Simulation summary

[B2GP-PLYP-D3(BJ)//ωB97X-D3(BJ)] gas-phase dissociative ionization e⁻ + SiMe(NMe2)3 → SiMe(NMe2)2 + NMe2⁺ (rearranged) + 2 e⁻ (remark: not checked against measurements): thermodynamic threshold energy at 0 K = 9.90 eV
[PBE0-D3(BJ)//ωB97X-D3(BJ)] gas-phase dissociative ionization e⁻ + WHEt5 → WHEt4⁺ (rearranged) + C2H5 + 2 e⁻ (remark: not checked against measurements; a ground state's spin is unsure): thermodynamic threshold energy at 0 K = 7.47 eV
[ωB97M-V//ωB97X-D3(BJ)] the gas-phase dissociative electron attachment e⁻ + V(NtBu)F3 → VF3 + NtBu⁻ (remark: not checked against measurements): thermodynamic threshold energy at 0 K = 3.08 eV
[B2GP-PLYP-D3(BJ)//ωB97X-D3(BJ)] gas-phase ion-pair formation e⁻ + Cu(acac)(C2Me2) → Cu(C2Me2)⁺ + acac⁻ + e⁻, C2Me2: 2-butyne, acac: acetylacetonato (remark: not checked against measurements): thermodynamic threshold energy at 0 K = 7.70 eV
[CCSD(T)//ωB97X-D3(BJ)] the gas-phase dissociative ionization e⁻ + GeH3(OtBu) → GeH3⁺ + OtBu + 2 e⁻ (remark: not checked against measurements): thermodynamic threshold energy at 0 K = 11.81 eV
[CCSD(T)//ωB97X-D3(BJ)] dissociation of an isolated WCl₂Br₃ molecule into WClBr₃ and Cl⁻ upon capture of a free electron (remark: not checked against measurements; some of this molecule's thresholds have a large triples correction): thermodynamic threshold energy at 0 K = -0.87 eV
[B2GP-PLYP-D3(BJ)//ωB97X-D3(BJ)] InCl₂⁻-forming DEA pathway of gaseous InCl₂(hmds), e⁻ + InCl₂(hmds) → InCl₂⁻ + hmds, hmds: bis(trimethylsilyl)amido (remark: not checked against measurements): thermodynamic threshold energy at 0 K = 0.15 eV
[CCSD(T)//ωB97X-D3(BJ)] gas-phase dissociative ionization e⁻ + NbCl4(SMe) → NbCl4 + SMe⁺ (rearranged) + 2 e⁻ (remark: not checked against measurements; some of this molecule's thresholds have a large triples correction): thermodynamic threshold energy at 0 K = 10.04 eV
[PBE0-D3(BJ)//ωB97X-D3(BJ)] gas-phase dissociative electron attachment e⁻ + Mg(OiPr)2 → Mg(OiPr)⁻ + OiPr (remark: not checked against measurements): thermodynamic threshold energy at 0 K = 2.62 eV
[PBE0-D3(BJ)//ωB97X-D3(BJ)] gas-phase dissociative ionization e⁻ + TiH(iPr)3 → TiH(iPr)2 + iPr⁺ + 2 e⁻ (remark: not checked against measurements): thermodynamic threshold energy at 0 K = 9.55 eV
[PBE0-D3(BJ)//ωB97X-D3(BJ)] gas-phase electron-impact dissociative ionization e + SbCl₂(NiPr₂) → SbCl₂⁺ + NiPr₂ + 2e (remark: not checked against measurements): thermodynamic threshold energy at 0 K = 10.64 eV
[CCSD(T)//ωB97X-D3(BJ)] dissociative electron attachment to gas-phase TaCl₄(OSiH₃) producing TaCl₄⁻ and SiH₃O (remark: not checked against measurements; a ground state's spin is unsure): thermodynamic threshold energy at 0 K = 3.00 eV
[PBE0-D3(BJ)//ωB97X-D3(BJ)] the gas-phase dissociative ionization e⁻ + Mo(CO)5(thf) → Mo(CO)5 + THF⁺ + 2 e⁻, thf: tetrahydrofuran (remark: not checked against measurements): thermodynamic threshold energy at 0 K = 10.13 eV
[CCSD(T)//ωB97X-D3(BJ)] gas-phase dissociative ionization e⁻ + TeCl(NEt2) → Te(NEt2)⁺ + Cl + 2 e⁻ (remark: not checked against measurements; a ground state's spin is unsure): thermodynamic threshold energy at 0 K = 9.92 eV
[ωB97M-V//ωB97X-D3(BJ)] the gas-phase dissociative ionization e⁻ + Hf(NMe2)3(OSiH3) → Hf(NMe2)3⁺ + SiH3O + 2 e⁻ (remark: not checked against measurements): thermodynamic threshold energy at 0 K = 11.44 eV
[B2GP-PLYP-D3(BJ)//ωB97X-D3(BJ)] gas-phase ion-pair formation e⁻ + AsH2(SMe) → AsH2⁻ + SMe⁺ (rearranged) + e⁻ (remark: not checked against measurements): thermodynamic threshold energy at 0 K = 9.19 eV